[r2SCAN] RbBe2(BO3)F2 (space group R32, no. 155), T/K = 300: frequency below which heat is carried in 100 nm grains (50%) = 277 cm-1, frequency below which heat is carried in 100 nm grains (90%) = 577 cm-1
[r2SCAN] Al2SeO6 (space group Pnnm, no. 58), T/K = 300: frequency below which heat is carried in 100 nm grains (50%) = 153 cm-1, frequency below which heat is carried in 100 nm grains (90%) = 353 cm-1
[r2SCAN+rVV10] Ba2GaSbS5 (space group Pnma, no. 62), T/K = 600: frequency below which heat is carried in 100 nm grains (50%) = 33 cm-1, frequency below which heat is carried in 100 nm grains (90%) = 77 cm-1
[r2SCAN] C5A3 (Ca5Al6O14), T/K = 600: frequency below which heat is carried in 100 nm grains (50%) = 76 cm-1, frequency below which heat is carried in 100 nm grains (90%) = 427 cm-1
[r2SCAN] RbZnBP2O8 (space group P-1), at 600 K: frequency below which heat is carried in 100 nm grains (50%) = 57 cm-1, frequency below which heat is carried in 100 nm grains (90%) = 869 cm-1
[r2SCAN+U] MgNi2TeO6 (space group P21/c), at 300 K: frequency below which heat is carried in 100 nm grains (50%) = 74 cm-1, frequency below which heat is carried in 100 nm grains (90%) = 335 cm-1
[r2SCAN+rVV10] Y2ZnSe4 (space group Fd-3m, no. 227), T/K = 300: frequency below which heat is carried in 100 nm grains (50%) = 47 cm-1, frequency below which heat is carried in 100 nm grains (90%) = 135 cm-1
[r2SCAN] skutterudite CoAs3 (space group Im-3, no. 204), T/K = 300: frequency below which heat is carried in 100 nm grains (50%) = 95 cm-1, frequency below which heat is carried in 100 nm grains (90%) = 223 cm-1
[r2SCAN] PbSe2O5 (space group P21/c), at 300 K: frequency below which heat is carried in 100 nm grains (50%) = 27 cm-1, frequency below which heat is carried in 100 nm grains (90%) = 323 cm-1
[r2SCAN] BiTiNbO6 (space group P1, no. 1), T/K = 300: frequency below which heat is carried in 100 nm grains (50%) = 51 cm-1, frequency below which heat is carried in 100 nm grains (90%) = 322 cm-1
[r2SCAN] Sc4Se5S (space group C2/m, no. 12), T/K = 300: frequency below which heat is carried in 100 nm grains (50%) = 61 cm-1, frequency below which heat is carried in 100 nm grains (90%) = 167 cm-1
[r2SCAN] 2H-CuGaO2 (space group P63/mmc, no. 194), T/K = 300: frequency below which heat is carried in 100 nm grains (50%) = 129 cm-1, frequency below which heat is carried in 100 nm grains (90%) = 294 cm-1
[r2SCAN] K3Tl3SnO8 (space group R-3m, no. 166), T/K = 300: frequency below which heat is carried in 100 nm grains (50%) = 58 cm-1, frequency below which heat is carried in 100 nm grains (90%) = 165 cm-1
[r2SCAN+rVV10] Zn2SnTe4 (space group P-42m, no. 111), T/K = 300: frequency below which heat is carried in 100 nm grains (50%) = 40 cm-1, frequency below which heat is carried in 100 nm grains (90%) = 74 cm-1
[r2SCAN+U] LaCr3(BO3)4 (space group R32, no. 155), T/K = 300: frequency below which heat is carried in 100 nm grains (50%) = 112 cm-1, frequency below which heat is carried in 100 nm grains (90%) = 268 cm-1
[r2SCAN] Sr2ZnCoO2Se2 (space group P3m1, no. 156), T/K = 300: frequency below which heat is carried in 100 nm grains (50%) = 78 cm-1, frequency below which heat is carried in 100 nm grains (90%) = 146 cm-1